r2SCAN+rVV10 gives rhombohedral NpSc3Rb3S8 (R-3m) a computed band gap of 1.01 eV. r2SCAN with spin–orbit coupling gives triclinic C36H29N3O8 (P1) a valence spin splitting of 0.00 meV and a conduction spin splitting of 0.00 meV. r²SCAN gives tetragonal Zn5CuZr (P4/mmm) a reflectance (450 nm) of 44 %, a reflectance (550 nm) of 47 %, a reflectance (633 nm) of 41 % and a reflectance (650 nm) of 41 %. r²SCAN gives rhombohedral Sn2Co3Se2 (R-3m) a colour CIELAB (L*) of 73, a colour CIELAB (a*) of 0.00, a colour CIELAB (b*) of 0.00 and a colour CIELAB (C*) of 0.00. HSE06 gives rhombohedral LiRhC2O6 (R-3) a computed least direct gap of 4.02 eV and a computed band gap with spin-orbit coupling of 3.93 eV. HSE06 gives monoclinic ZrTeSe4 (C2/m) a computed band gap of 0.96 eV. r²SCAN gives orthorhombic ZnTi6C4 (Cmcm) a reflectance (450 nm) of 47 %, a reflectance (550 nm) of 45 %, a reflectance (633 nm) of 45 % and a reflectance (650 nm) of 46 %. r²SCAN gives Y3ZrZn4 (P4/mmm) a mean Bader charge (Y) of 1.47 e, a mean Bader charge (Zr) of 1.05 e and a mean Bader charge (Zn) of -1.37 e. r²SCAN predicts that orthorhombic Ti2LiN3 (Immm) has a field gradient Vzz (Li) of -0.127 ×10²¹ V/m², a field gradient's asymmetry (Li) of 0.17, a quadrupole coupling size (Li) of 0.123 MHz, a highest NQR line (Li) of 0.062 MHz, a field gradient Vzz (Ti) of 1.59 ×10²¹ V/m² and a field gradient's asymmetry (Ti) of 0.34. r2SCAN+U+rVV10 predicts that CaMnCl4 (P2/m) has an electron mass (along b) of 0.75 m_e and an electron mass (along [10−1]) of 10 m_e. r2SCAN+U predicts that triclinic CuCo2P2O8 (P-1) has an electron mass (at 3° from [110]) of 6.4 m_e and an electron mass (at 8° from [1−10]) of 11 m_e. r²SCAN predicts that monoclinic Co5Ba2Ge4 (C2/m) has an elastic constant (C11) of 158 GPa, an elastic constant (C12) of 11.4 GPa, an elastic constant (C13) of 31.2 GPa, an elastic constant (C22) of 141 GPa, an elastic constant (C23) of 47.5 GPa and an elastic constant (C33) of 102 GPa. r2SCAN shifted to the HSE06 gap gives monoclinic OsLa2KO6 (P2_1/c) an onset of direct absorption at 1 per μm of 2.93 eV, a computed onset above band gap of 0.12 eV, an onset of direct absorption at 10 per μm of 3.09 eV, a direct absorption at 589 nm of 0.00 per μm and an efficiency of an ideal solar cell 0.5 μm thick by direct absorption of 4.0 %. r²SCAN predicts that orthorhombic GaMg2Ca5 (Pbam) has a unscreened plasma energy of free electrons of 2.83 eV, a least unscreened plasma energy over polarisations of 2.64 eV, a lowest plasmon of 9.92 eV, a plasmonic quality −ε1/ε2 at 633 nm of 1.2, a sunlight absorbed by an opaque piece of 29 % and a daylight through a 10 nm film of 48 %. r²SCAN gives triclinic CaPdO5As (P-1) a volume of 12.6 Å³/atom. r²SCAN gives tetragonal Ir5Nb4Mg (P4/mmm) a reflectance (450 nm) of 59 %, a reflectance (550 nm) of 58 %, a reflectance (633 nm) of 53 % and a reflectance (650 nm) of 52 %. r²SCAN predicts that orthorhombic V3ZrC (Pnma) has a unscreened plasma energy of free electrons of 3.01 eV, a least unscreened plasma energy over polarisations of 1.98 eV, a lowest plasmon of 20.11 eV, a sunlight absorbed by an opaque piece of 42 %, a daylight through a 10 nm film of 20 % and a width of hyperbolic range of 0.00 eV. r²SCAN gives tetragonal Ga2InNi9 (P4/mmm) a volume of 11.6 Å³/atom. r²SCAN predicts that monoclinic Pt2Sr3P4 (C2/m) has a computed band gap of 0.00 eV. r²SCAN gives Ca4Nb2O9 (P-1) a volume of 12.8 Å³/atom. r2SCAN+rVV10 predicts that Li2LaPaTe4 (P2/m) has a nearest neighbours (Li–Te) of 3.02 Å, a nearest neighbours (Pa–Te) of 3.13 Å and a nearest neighbours (La–Te) of 3.20 Å. HSE06 gives rhombohedral Ca4C3S (R3m) a computed band gap of 0.00 eV. r²SCAN gives monoclinic PdMgY2O6 (P2_1/c) an energy of formation of -2.73 eV/atom. r²SCAN gives hexagonal In12Pd7La2 (P-6) a nearest neighbours (Pd–In) of 2.66 Å, a nearest neighbours (La–Pd) of 3.40 Å and a nearest neighbours (La–In) of 3.42 Å.